{"compound": "amorphous In-Ga-Zn oxide (In:Ga:Zn = 1:1:2)", "system": "O atom (bonded to 1 Ga and 3 Zn; 3.92 Å from the defect) at interstitial H (charge +1; as a hydroxyl; nearest metals Ga at 2.3 Å, Zn at 2.4 Å, Zn at 2.5 Å, Zn at 2.6 Å and In at 3.1 Å)", "method": "LAK on r2SCAN geometries", "remark": "such values missed their lab check; a learned potential made the glass", "quadrupole coupling C_Q of ¹⁷O [MHz]": 2.94}
{"compound": "reaction SiHCl2* → SiHCl* + Cl* on Si-terminated ZrSi2(021) (axes c < a < b)", "method": "r2SCAN+rVV10//rev-vdW-DF2", "remark": "the same calculation in rev-vdW-DF2 missed its lab check", "activation barrier from the adsorbed reactant [eV]": 0.43}
{"compound": "amorphous InGaZnO4 of low density (5.24 g/cm³)", "system": "Zn atom (bonded to 4 O at 1.92 to 2.22 Å), defect-free, quenched sample 2", "method": "LAK on r2SCAN geometries", "remark": "such values missed their lab check; a learned potential made the glass; the sign means little, as η is near 1", "quadrupole coupling C_Q of ⁶⁷Zn [MHz]": 28.3}
{"compound": "helium–tantalum neutral-atom pair in isolation", "system": "most stable electronic state found, plus sign indicates excess positive charge on the Ta side", "method": "scalar-relativistic r2SCAN", "dipole moment (1.4 Å apart) [D]": -0.57, "dipole moment (1.5 Å apart) [D]": -0.86, "dipole moment (1.6 Å apart) [D]": -0.29, "dipole moment (1.8 Å apart) [D]": -0.51, "dipole moment (2 Å apart) [D]": -1.39, "dipole moment (2.2 Å apart) [D]": -1.26}
{"compound": "mixed OH- and H-terminated Si(100)-(2×1), one of each on every dimer, OH all on one side of the dimer row", "system": "reaction O-H* + O-Si(SiCl3)Cl2* → (O)2Si(SiCl3)Cl* + HCl (later ligand exchange; following O-H* + Si2Cl6 → O-Si(SiCl3)Cl2* + HCl; the grafted Si is bonded to one O of the surface; SiCl3 = trichlorosilyl), periodic surface cell, 1.18 nm²", "method": "r2SCAN+rVV10", "remark": "this method missed its lab check on barriers; may be largely strain", "activation barrier [eV]": 1.11, "reverse barrier (from the adsorbed products) [eV]": 0.34}
{"compound": "antipolar Pbca-HfO2 with 6.25% of the host cations replaced by aluminum and 1.56% of the oxygen sites left vacant to compensate", "system": "on a (001) polar-phase template at 0% epitaxial strain, in its own energetically favored orientation, one Hf30Al2O63 quasirandom configuration", "method": "r2SCAN+rVV10", "volume per cation site [Å³]": 32.47, "mean in-plane stress (positive if tensile) [GPa]": 0.4}
{"compound": "Mo(110) with half a monolayer of O adsorbed at three-fold hollows in a (2×1) pattern", "system": "Cl atom (in Cl4Mo; bonded to Mo, and to 3 Mo of the surface) of reacted MoCl5 (split into Cl4Mo (on Mo and O) and Cl (on Mo)), θ = 0.89 nm⁻²", "method": "r2SCAN ΔSCF on r2SCAN+rVV10 geometries", "remark": "not checked against measurements; other products may be lower", "core-level Cl 2p3/2 binding-energy shift (relative to Cl bonded to H in gaseous HCl, after adding the adsorbate-free surface's work function) [eV]": -3.26, "initial-state part of the Cl 2p3/2 shift (relative to Cl bonded to H in gaseous HCl, after adding the adsorbate-free surface's work function) [eV]": 1.01, "final-state (screening) part of the Cl 2p3/2 shift (relative to Cl bonded to H in gaseous HCl, after adding the adsorbate-free surface's work function) [eV]": -4.27}
{"compound": "the reaction CH2NC(CH2)N* → CH2CN* + CH2N* on Si-terminated NiSi2(111)", "method": "rev-vdW-DF2", "remark": "this method missed its lab check", "activation barrier from the adsorbed reactant [eV]": 0.68}
{"compound": "adsorbed GaCl3 on a bare α-Al2O3 (0001) surface", "system": "molecularly adsorbed at 0.73 per nm²", "method": "rev-vdW-DF2//r2SCAN+rVV10", "remark": "not checked against measurements; counts from the monomer, though the vapour can be largely dimers", "adsorption energy (negative if bound) [eV]": -4.22}
{"compound": "amorphous silicon oxycarbide with 9% C and no H (modelled as Si42C10O64)", "system": "one triplet O2 molecule, at one cell's bottleneck, in a ring of 12 Si, 1 C and 11 O atoms, centred 2.94 Å from the nearest atom of the undisturbed glass, closest contact O to O 2.63 Å", "method": "PBE0-D3(BJ) on r2SCAN+rVV10 geometries", "remark": "not checked against measurements; the glass is a bond-switching model; the search can miss sites where the gas takes an electron or reacts; the barrier is only a lower bound for its path", "barrier to permeation (highest point of the easiest path through the glass, relative to the free gas) [eV]": 0.14, "barrier to diffusion (highest point of the easiest path through the glass, relative to the lowest site) [eV]": 0.35}
{"compound": "romarchite (tin(II) oxide)", "system": "Mo_i", "method": "HSE06 hybrid DFT", "remark": "a lower state may be missing; a charge may not be stable; this method missed its lab check", "highest stable charge [e]": 2}
{"compound": "substitutional H at the O site in orthorhombic Hf0.5Zr0.5O2 between TiN(111) electrodes with an excess of 5.6 O per nm²", "system": "1.9 Å from the outermost electrode layer at interface 1, site with 2 Hf + 3 Ti nearest neighbours, areal density 6.3×10¹³ cm⁻²", "method": "LAK", "remark": "one site in one model; the oxide holds a little charge at the Fermi level; only its sign was checked against measurements", "shift of the electron barrier (positive if the effective work function rises) [eV]": 0.12}
{"compound": "the gas-phase dissociative electron attachment e⁻ + GeHF2Cl → GeF2Cl⁻ + H", "method": "B2GP-PLYP-D3(BJ)//ωB97X-D3(BJ)", "remark": "not checked against measurements", "thermochemical threshold energy at 0 K [eV]": -0.32}
{"compound": "the reaction P2* → 2 P* on Ni/Si-terminated NiSi(111)", "method": "rev-vdW-DF2", "P-P distance in the transition state (breaking bond) [Å]": 3.05, "magnitude of the transition state's imaginary frequency (rigid slab) [cm-1]": 74, "net Bader charge on the adsorbate in the transition state [e]": -1.42, "zero-point correction to the forward barrier [eV]": -0.01}
{"compound": "wurtzite gallium mononitride", "system": "P_N, BTE-RTA at 300 K, neutral defect density of 1e20 cm^-3", "method": "HSE06 (partly with r2SCAN force constants) + T-matrix and Boltzmann transport", "remark": "the same calculation in r2SCAN missed its lab check", "phonon frequency (below which 50% of the heat is carried) [THz]": 2.4, "phonon mean free path (below which 50% of the heat is carried) [nm]": 750}
{"compound": "first intermediate in the aqueous cleavage of the Si-N bond of Si(NH2)(OH)2-NHSiH3 (a cluster model of silicon nitride) by F⁻", "system": "3 further explicit waters, etchant at 1 mol/L, associative path; at this point: adduct", "method": "B3LYP-D4/C-PCM", "Si-N distance (bond to the leaving group) [Å]": 1.747, "Si-F distance (new bond) [Å]": 1.783, "angle between the new bond and the bond to the leaving group [degrees]": 88}
{"compound": "orthorhombic Pca2₁ ZrO2", "system": "(001) film, 0% epitaxial strain", "method": "r2SCAN+rVV10", "density [g/cm³]": 6.036, "effective polar phonon frequency [cm-1]": 307}
{"compound": "hexafluorobutadiene adsorbed on α-quartz SiO2(0001) with 9.7 geminal silanols per nm²", "system": "molecularly adsorbed at 0.70 per nm²", "method": "rev-vdW-DF2//r2SCAN+rVV10", "remark": "the same calculation in r2SCAN+rVV10 missed its lab check", "adsorption energy (negative if bound) [eV]": -0.33}
{"compound": "an isolated pair of neutral Ag and Hf atoms", "system": "lowest electronic state found, relative to the separate atoms", "method": "scalar-relativistic PBE0", "remark": "not checked against measurements", "interaction energy (0.9 Å apart) [eV]": 389.7, "interaction energy (1 Å apart) [eV]": 237.7}
{"compound": "gaseous LaCp2(OtBu)", "method": "PBE0-D3(BJ)", "dipole moment [D]": 0.78, "HOMO energy [eV]": -6.33, "calculated HOMO-LUMO gap [eV]": 5.08, "zero-point energy [kJ/mol]": 764.1, "standard entropy at 298 K [J/(mol K)]": 594, "harmonic wavenumber of the strongest infrared band [cm-1]": 781}
{"compound": "the gas-phase dissociative ionization e⁻ + InBr3(CO) → InBr3 + CO⁺ + 2 e⁻", "method": "B2GP-PLYP-D3(BJ)//ωB97X-D3(BJ)", "remark": "not checked against measurements", "thermochemical threshold energy at 0 K [eV]": 14.35}
{"compound": "C-doped monoclinic HfO2 (P21/c) with 12.5% of cation sites substituted", "system": "unstressed, disorder represented by a single Hf28C4O64 quasirandom cell", "method": "r2SCAN+rVV10", "mean static permittivity (at fixed strain)": 15.9, "lowest principal static permittivity (at fixed strain)": 14.0, "middle principal static permittivity (at fixed strain)": 16.1, "highest principal static permittivity (at fixed strain)": 17.7}
{"compound": "SiBrI* → SiI* + Br* on the Si-terminated Mo3Si(110) surface", "method": "optB88-vdW//rev-vdW-DF2", "remark": "not checked against measurements", "reaction energy (each species adsorbed separately) [eV]": 0.03}
{"compound": "W in place of one Ti atom 0.2 Å below the Si/Ti-terminated Ti5Si3(0001) surface", "method": "RPBE on rescaled rev-vdW-DF2 geometries", "remark": "the same calculation in rev-vdW-DF2 missed its lab check on pure metals", "substitution energy (W taken from solid W, Ti returned to solid Ti) [eV]": 0.98, "segregation energy (from the like site 5.1 Å deep, negative if this site is favored) [eV]": -0.05}